With GGA-PBEsol, we obtain for Sn3Si3N8 (C2) (+1.5% uniaxial strain along [001]) a directional harmonic mean hole mass ⟨1/mh*⟩⁻¹ of 1.447 m0, an elastic strain energy of 1.130 meV per atom and a uniaxial tensile stress (negative in compression) of 2.081 GPa.
With rev-vdW-DF2, we obtain for GST124 (#160) ([11-20] axis strained by +2.4%, remaining dimensions unchanged) (remark: doubtful: the gap is so narrow that the bands may be inverted) a directional harmonic mean hole mass ⟨1/mh*⟩⁻¹ of 0.201 m0.
With DFT-LDA, we obtain for Ca3In2O5Se (#123) (remark: doubtful) a directional harmonic mean hole mass ⟨1/mh*⟩⁻¹ of 0.896 m0.
With OFR2, we obtain for hexagonal cadmium selenide a directional harmonic mean hole mass ⟨1/mh*⟩⁻¹ of 0.230 m0. In experiments on it, the hole mass is 0.6 m_e.